Calculated properties

When Mo(NH₃)Cl₄* → Mo(NH₃)Cl₃* + Cl* on the Mo/N-terminated β-Mo₂N(001) surface is calculated with optB88-vdW//rev-vdW-DF2 (remark: the same calculation in rev-vdW-DF2 missed its lab check), the E_TS − E_IS, with the adsorbed reactant as initial state is 0.39 eV.